Computed values

1. PbSb2O6-type calcium metaantimonate (11-20) surface (P-31m), 5.3 Å film: HSE06 ionization potential 8.08 eV
2. Sn2S3Se (Cm), sheet, 1 layer: rev-vdW-DF2 (remark: doubtful) ionization potential 6.59 eV
3. zirconium titanate (ZrTiO4) (P2/c), (010) face, 11.0 Å film: vdW-DF-cx ionization potential 5.87 eV
4. PtSnS4 (110) surface (Imma), 10.2 Å film: PBE ionization potential 5.74 eV
5. Sn2Ge2SeTe3 (010) surface (Cm), 6.5 Å film: PBE ionization potential 4.79 eV
6. Al2GaIn2P5 (11-20) surface (R3m), 6.0 Å film: PBEsol ionization potential 5.49 eV
7. BiSbTe3 (R3m), freestanding sheet, 3 layers: LDA (remark: doubtful) ionization potential 4.82 eV
8. InScY2N4 (110) surface (P4mm), 9.5 Å film: PBEsol ionization potential 3.53 eV
9. BaCeO2F2 (R3m), (11-20) surface, 4.1 Å film: PBE ionization potential 5.16 eV
10. hexagonal-diamond germanium (11-20) surface (P6_3/mmc), 12.0 Å film, hydrogen-capped: r2SCAN ionization potential 4.51 eV
11. cubic Na3SbSe4 (I-43m), (001) surface, 18.5 Å film: PBE0@PBE ionization potential 6.63 eV
12. Sn5MgO6 (Pm), freestanding sheet, 1 layer: PBE+D3(BJ) (remark: doubtful) ionization potential 4.98 eV